DFT results

Calculations on the band of the Hf-N stretch of N bonded to two C and Hf (mixed with the rock of CH3 bonded to N; symmetric N-C stretch of CH3 bonded to N; 2 modes per cell) at the reacting site after the step O-H* + Hf(NMe2)4 → O-Hf(NMe2)3* + HNMe2 on (2×1)-reconstructed Ge(100) surface with each dimer capped by one OH and one H and all OH on the same side of the row (A_cell = 1.3 nm²) with DFT (PBEsol) (remark: another conformer than in r2SCAN+rVV10; the product may have lower forms) yield an ω_harm (intensity-weighted mean) of 499 cm-1. Calculations on the band of the symmetric Mo-F stretch of F bonded to three Mo (2 modes per cell) at the reacting site after the step WF5* → WF4* + F* (earlier: WF6 dissociates at its bond to F) on bare Mo(110) (1.1 nm² cell) with r2SCAN+rVV10 (remark: such values missed their lab check in r2SCAN+rVV10; other bonds also changed, which the equation doesn't show; the product may have lower forms) yield an ω_harm (intensity-weighted mean) of 412 cm-1. Calculations on the band of the Si-Cl stretch of Cl bonded to Si (mixed with the motion of the slab's own bonds; one mode per cell) at the reacting site after the step SiCl4(g) → SiCl3* + Cl* (at two bonded surface atoms (bare Si and bare Si)) on otherwise hydrogen-terminated Si(110) surface (A_cell = 1.3 nm²) with r2SCAN+rVV10 (remark: the product may have lower forms) yield a harmonic vibrational frequency of 510 cm-1 and a harmonic wavenumber ν̃ of the deuterated analogue (D instead of H) of 520 cm-1. Calculations on the band of the Si-O stretch of OH bonded to Si and Zr (one mode per cell) at the reacting site after the step O-SiMe3* + ZrCl4 → O-ZrCl3* + SiMe3Cl (earlier: SiMe3(NMe2) binds at O-H and loses NMe2 as HNMe2) on α-cristobalite SiO2(101) with a single-silanol density of 4.9 nm⁻² (A_cell = 1.6 nm²) with DFT (PBEsol) (remark: such values missed their lab check in r2SCAN+rVV10; the product may have lower forms; less sure, as it couples to atoms that were held) yield a harmonic vibrational frequency of 813 cm-1. Calculations on Mg on Hf's site next to Si on Hf's site in HfZrO4 (Pc) (polar orthorhombic phase, Hf and Zr in alternate (001) planes, charge -2, C1 symmetry, local vibrational mode: the 3rd highest of 3, mostly of atoms other than the defect's Si) with PBEsol at r2SCAN's lattice (remark: its lab check passed, but had no case like this) yield a harmonic frequency of 814 cm-1. With r2SCAN+rVV10, we obtain for the band of the symmetric N-H stretch of hydrogen-bonded NH2 bonded to Si (one mode per cell) at the reacting site after the step Ru(chd)(CO)3 → Ru(chd)(CO)2* + CO (chd = 1,3-cyclohexadiene) on β-Si3N4(0001) with NH2 and NH coverages of 6.0 and 6.0 nm⁻² (A_cell = 1.5 nm²) (remark: such values missed their lab check in r2SCAN+rVV10; the product may have lower forms) a harmonic vibrational frequency of 3538 cm-1 and a harmonic wavenumber ν̃ of the deuterated analogue (D instead of H) of 2557 cm-1. With DFT (PBEsol), we obtain for the band of the Ga-O stretch of OH bonded to Ga (mixed with the antisymmetric Ga-O stretch of OH bonded to two Ga; the 3rd highest in wavenumber of 3 such; 2 modes per cell) on hydroxylated β-Ga2O3(010) bearing 5.8 terminal OH and 5.8 μ-OH per nm² (A_cell = 1.4 nm²) (remark: such values missed their lab check in r2SCAN+rVV10) an ω_harm (intensity-weighted mean) of 458 cm-1. Calculations on the band of the symmetric Mo-O stretch of O bonded to Hf and Mo (one mode per cell) at the reacting site before the step O-H* + O-MoO2Cl* → (O)2MoO2* + HCl (earlier: MoO2Cl2 binds at O-H and loses Cl as HCl) on hydroxylated (-111)-oriented monoclinic HfO2 surface with 2.3 × 10¹⁴ terminal and 2.3 × 10¹⁴ bridging OH per cm² (A_cell = 1.3 nm²) with DFT (PBEsol) (remark: such values missed their lab check in r2SCAN+rVV10; other bonds also changed, which the equation doesn't show) yield a harmonic vibrational frequency of 863 cm-1. Calculations on a H–vacancy defect pair (H_{i}–v_{O}) in α-quartz germanium dioxide (charge -1, C2 symmetry, local vibrational mode: the 2nd highest of 4, a bend or wag of H across its bond to O) with PBEsol at r2SCAN's lattice (remark: the structure may be metastable in r2SCAN) yield a harmonic frequency of 1022 cm-1. With rev-vdW-DF2, we obtain for the band of the skeletal bend at N bonded to two C and two W (mixed with the rock of CH3 bonded to N; the highest in wavenumber of 3 such; one mode per cell) at the reacting site after the step SiMe3(NMe2) → SiMe3* + NMe2* on clean W(110) surface (A_cell = 1.1 nm²) (remark: such values missed their lab check in r2SCAN+rVV10; the product may have lower forms) a harmonic vibrational frequency of 506 cm-1. With PBEsol at r2SCAN's lattice, we obtain for Y on Al's site next to interstitial H in wurtzite AlN (P63mc) (charge -1, Cs symmetry, local vibrational mode: the 3rd highest of 3) a harmonic frequency of 1246 cm-1. Calculations on the band of the scissor of SiH2 bonded to two O (one mode per cell) at the reacting site after the step O-H* + O-SiH2(NHtBu)* → (O)2SiH2* + tBuNH2 (earlier: SiH2(NHtBu)2 binds at O-H and loses NHtBu as tBuNH2) on amorphous InGaZnO4 surface with 6.9 OH groups per nm² (A_cell = 1.2 nm²) with DFT (PBEsol) (remark: such values missed their lab check in r2SCAN+rVV10; one small patch, and a learned potential made the glass; the product may have lower forms) yield a harmonic vibrational frequency of 946 cm-1. With rev-vdW-DF2, we obtain for the band of the antisymmetric N-C stretch of CH3 bonded to N (one mode per cell) at the reacting site after the step SiMe3(NMe2) → SiMe3* + NMe2* on clean Al(111) surface (A_cell = 1.1 nm²) (remark: such values missed their lab check in r2SCAN+rVV10; the product may have lower forms) a harmonic vibrational frequency of 1143 cm-1. Calculations on C on O's site next to F on O's site in bixbyite In2O3 (Ia-3) (charge +1, C1 symmetry, local vibrational mode: the 2nd highest of 3) with HSE06 at r2SCAN's lattice (remark: its lab check passed, but had no case like this; may lie within the host's longitudinal optical band) yield a harmonic frequency of 690 cm-1. With RPBE at r2SCAN's lattice, we obtain for a H–O defect pair (H_{i}–O_{C}) in beta-silicon carbide (3C polytype, charge +1, C2v symmetry, local vibrational mode: the 2nd highest of 3) a harmonic frequency calculated in the 90-atom host supercell with one k-point of 1209 cm-1. Calculations on Cl on Te's site next to P on Te's site in zinc-blende CdTe (F-43m) (charge 0, Cs symmetry, local vibrational mode: the highest of 4, mainly a stretch of Cd-P) with RPBE at r2SCAN's lattice yield a harmonic frequency calculated in the 64-atom host supercell with one k-point of 323 cm-1.